Calculated properties

r2SCAN+rVV10 predicts that a single adatom of Mo on Ta(110) with one quarter of its top-layer sites taken by Cu (remark: the added element's arrangement is assumed) has a distance to the nearest Ta atom (at the easiest hop's saddle) of 2.40 Å, a height above the clean surface's outermost atom (at the easiest hop's saddle) of 1.79 Å, a Bader charge (at the easiest hop's saddle) of -0.34 e and a magnitude of its Hirshfeld spin moment (at the easiest hop's saddle) of 1.25 μB.